First-principles data

InScN2 [P3m1] (on the lattice of InAlN2) was studied in HSE03, where its calculated smallest direct gap equals 2.789 eV. InBN2 [P-4m2] (-1% biaxial strain in the (001) plane) was studied in B3LYP, where its calculated smallest direct gap equals 2.437 eV.